Computed values

Al3As3InP (Pm)
functional: r2SCAN
mean distance d_avg of the 4 nearest atoms from the P site: 2.423 angstrom

PRuSe (P21/c)
functional: r2SCAN
mean distance d_avg of the 4 nearest atoms from the P site: 2.396 angstrom

PS2Sc (Cm)
functional: PBEsol
mean distance d_avg of the 4 nearest atoms from the P site: 2.499 angstrom

ordered In0.625Al0.375P (Cm)
functional: HSE06
mean distance d_avg of the 4 nearest atoms from the P site: 2.486 angstrom

OPTa (P21/c)
functional: r2SCAN
mean distance d_avg of the 4 nearest atoms from the P site: 2.575 angstrom

In3PS3 (Cm)
functional: r2SCAN
mean distance d_avg of the 4 nearest atoms from the P site: 2.539 angstrom

InGa3Al2P6 (Cm)
functional: HSE06
mean distance d_avg of the 4 nearest atoms from the P site: 2.401 angstrom

GaAlP2 (Cm)
functional: r2SCAN
mean distance d_avg of the 4 nearest atoms from the P site: 2.367 angstrom